At the one-shot HSE06 on r2SCAN+rVV10 orbitals and geometries level, a slab model of the monoclinic HfO2 (-111) surface (P21/c, free-standing, 6 cation layers) (bare, doped with 1 Si for Hf per 44 Å² cell, dopants in the second cation layer) (remark: the same calculation in r2SCAN+rVV10 missed its lab check) shows a segregation energy relative to the film center (negative = favorable) of -0.077 eV per Si.
At the r2SCAN+rVV10 level, a slab model of the monoclinic ZrO2 (-111) surface (P21/c, free-standing, 6 cation layers) (bare, doped with 1 Si for Zr per 44 Å² cell, dopants in the second cation layer) (remark: this method missed its lab check) shows a segregation energy relative to the film center (negative = favorable) of -0.058 eV per Si.
At the PBEsol on r2SCAN+rVV10 geometries level, a slab model of the monoclinic Hf0.5Zr0.5O2 (-111) surface (P21/c, free-standing, 6 cation layers) (Hf and Zr in alternate planes, bare, doped with 1 Si for Hf per 44 Å² cell, dopants in the outermost cation layer) (remark: the same calculation in r2SCAN+rVV10 missed its lab check) shows a segregation energy relative to the film center (negative = favorable) of -1.077 eV per Si.